Computed values

bare monoclinic HfO2(001); HSE06 ΔSCF on r²SCAN+rVV10 geometries (remark: its lab check passed, but had no case like this; the surface is metastable, as it has a lower form; its calibration, in a metal, may not carry over); hafnium 4f7/2 ionisation energy (interior line, approx. 5 Å below the surface, relative to vacuum, calibrated against a single measured line) 22.10 eV